Computed values

[r2SCAN meta-GGA] amorphous In-Ga-Zn oxide (In:Ga:Zn = 1:4:1), O atom (bonded to 2 In and 2 Ga at 1.89 to 2.55 Å), defect-free, quenched sample 3 (remark: such values missed their lab check; a learned potential made the glass): nuclear quadrupole coupling constant C_Q of ¹⁷O = -3.23 MHz, quadrupole asymmetry parameter η = 0.44
[r2SCAN meta-GGA] amorphous In-Ga oxide (In:Ga = 1:5), O atom (bonded to 1 In and 2 Ga; 2.93 Å from the defect) at interstitial H (charge -1; as H on metal; nearest metals In at 1.7 Å, Ga at 2.3 Å, Ga at 2.7 Å, Ga at 2.9 Å and Ga at 3.0 Å) (remark: such values missed their lab check; a learned potential made the glass; usually not the lowest form at this charge; includes a lasting rearrangement of the glass): nuclear quadrupole coupling constant C_Q of ¹⁷O = 3.84 MHz, quadrupole asymmetry parameter η = 0.43
[HSE06 on r2SCAN geometries] amorphous In2O3, O atom (bonded to 4 In; 2.83 Å from the defect) at interstitial H (charge +1; as a hydroxyl; nearest metals In at 2.6 Å, In at 2.7 Å, In at 2.8 Å, In at 2.9 Å and In at 2.9 Å) (remark: such values missed their lab check; a learned potential made the glass): nuclear quadrupole coupling constant C_Q of ¹⁷O = -1.12 MHz
[HSE06 on r2SCAN geometries] amorphous Ga-Zn oxide (Ga:Zn = 1:2), O atom (bonded to 1 Ga and 3 Zn at 1.92 to 2.03 Å), defect-free, quenched sample 5 (remark: such values missed their lab check; a learned potential made the glass): nuclear quadrupole coupling constant C_Q of ¹⁷O = 1.88 MHz
[HSE06 on r2SCAN geometries] indium gallium oxide (amorphous, 2 In per 1 Ga), O atom (bonded to 1 In and 2 Ga; to 2 In and 2 Ga without the defect; 1.74 Å from the defect) at interstitial H (charge -1; as a hydroxyl; nearest metals In at 2.4 Å, Ga at 2.4 Å, In at 2.6 Å, In at 2.6 Å and In at 3.1 Å) (remark: such values missed their lab check; a learned potential made the glass; metals trap two of the electrons, and in HSE06 such forms are almost never as stable as charge +1; includes a lasting rearrangement of the glass): nuclear quadrupole coupling constant C_Q of ¹⁷O = 3.36 MHz
[HSE06 on r2SCAN geometries] indium gallium oxide (amorphous, 3 In per 1 Ga), O atom (bonded to 3 In and 1 Ga at 2.08 to 2.29 Å), defect-free, melt-quenched sample 5 (remark: such values missed their lab check; a learned potential made the glass): nuclear quadrupole coupling constant C_Q of ¹⁷O = -3.10 MHz
[LAK on r2SCAN geometries] amorphous indium gallium zinc oxide with an atomic ratio of In:Ga:Zn = 1:1:4, O atom (bonded to 2 In and 2 Zn; 2.58 Å from the defect) at an O vacancy holding one H (charge +1; as H on metal; the missing O was bonded to 1 In and 2 Zn; nearest metals Zn at 1.7 Å, Zn at 1.7 Å, Zn at 2.8 Å, In at 3.0 Å and In at 3.3 Å) (remark: such values missed their lab check; a learned potential made the glass; includes a lasting rearrangement of the glass): nuclear quadrupole coupling constant C_Q of ¹⁷O = 1.96 MHz
[LAK on r2SCAN geometries] amorphous indium gallium zinc oxide with an atomic ratio of In:Ga:Zn = 2:1:3, O atom (bonded to 2 Ga and 1 Zn; 3.17 Å from the defect) at an O vacancy (charge +2; the missing O was bonded to 2 Ga and 1 Zn; nearest metals Ga at 1.4 Å, Zn at 2.2 Å, Ga at 2.5 Å, Zn at 2.7 Å and Zn at 2.8 Å) (remark: such values missed their lab check; a learned potential made the glass; includes a lasting rearrangement of the glass): nuclear quadrupole coupling constant C_Q of ¹⁷O = -2.98 MHz
[LAK on r2SCAN geometries] indium gallium oxide (amorphous, 1 In per 2 Ga), O atom (bonded to 2 In and 2 Ga; to 1 In and 2 Ga without the defect; 2.49 Å from the defect) at an O vacancy holding one H (charge -1; as H on metal; the missing O was bonded to 2 In and 1 Ga; nearest metals In at 1.9 Å, In at 1.9 Å, Ga at 1.9 Å, In at 3.3 Å and Ga at 3.5 Å) (remark: such values missed their lab check; a learned potential made the glass; metals trap two of the electrons, and in HSE06 such forms are almost never as stable as charge +1): nuclear quadrupole coupling constant C_Q of ¹⁷O = 1.68 MHz
[HSE06 on r2SCAN geometries] amorphous indium gallium zinc oxide with an atomic ratio of In:Ga:Zn = 1:3:2, O atom (bonded to 1 In and 2 Ga; 3.76 Å from the defect) at interstitial H (charge +1; as a hydroxyl; nearest metals Ga at 2.4 Å, Zn at 2.6 Å, Ga at 2.7 Å, Ga at 2.9 Å and Zn at 3.0 Å) (remark: such values missed their lab check; a learned potential made the glass): nuclear quadrupole coupling constant C_Q of ¹⁷O = 5.89 MHz
[r2SCAN meta-GGA] amorphous indium gallium zinc oxide with an atomic ratio of In:Ga:Zn = 2:3:1, O atom (neighbours Zn at 1.96 Å (which has 4 O), In at 2.06 Å (5 O), In at 2.10 Å (5 O); 2.63 Å from the defect) at an O vacancy (charge 0; the missing O was bonded to 2 Ga and 1 Zn; nearest metals Ga at 1.5 Å, Zn at 1.8 Å, In at 2.5 Å, Ga at 3.0 Å and Zn at 3.2 Å) (remark: such values missed their lab check; a learned potential made the glass): nuclear quadrupole coupling constant C_Q of ¹⁷O = 4.45 MHz, quadrupole asymmetry parameter η = 0.75
[HSE06 on r2SCAN geometries] amorphous indium gallium zinc oxide with an atomic ratio of In:Ga:Zn = 1:1:2, O atom (bonded to 1 In, 1 Ga and 2 Zn at 1.84 to 2.21 Å), defect-free, melt-quenched sample 8 (remark: such values missed their lab check; a learned potential made the glass): nuclear quadrupole coupling constant C_Q of ¹⁷O = 4.00 MHz